Computed values

PET-OMat-S (machine-learned potential) gives Al2 In3 P5 (space group R3m, #160) (-3% biaxial strain parallel to (11-20), zero out-of-plane strain) a strain-induced change in total energy of 23.09 meV atom⁻¹ and a half-trace of the in-plane stress tensor (compression negative) of -5.449 GPa.
r²SCAN predicts that a two-dimensional crystal of WS2 (tungsten disulfide) (biaxial strain ε∥ = +1%) has a strain-induced change in total energy of 3.302 meV atom⁻¹ and an average in-plane stress (tensile positive) of 1.848 N/m.